First-principles data

Crystal; Symmetry; Functional; Elastic shear modulus [GPa]; E [GPa]
Mg3TeSe2; Cc; r²SCAN; 16; 43